Calculations on BiMg2CrO6 [No. 63] with r²SCAN+U yield a compression modulus of 87 GPa.

Calculations on Ti4MoC4N [No. 166] with r2SCAN yield a compression modulus of 289 GPa.

With r²SCAN+rVV10, we obtain for AuSb2S2 [No. 11] a compression modulus of 21 GPa.

Calculations on CoW2Cl10 [No. 9] with r²SCAN+U+rVV10 yield a compression modulus of 17 GPa.

With r2SCAN, we obtain for Ba2CaMg3 [No. 123] a compression modulus of 19 GPa.

Calculations on Sr3AgGa [Cmcm] with r²SCAN+rVV10 yield a compression modulus of 25 GPa.

Calculations on LuAuSi [No. 187] with r2SCAN yield a compression modulus of 117 GPa.

Calculations on La3MgN [No. 221] with r²SCAN+rVV10 yield a compression modulus of 60 GPa.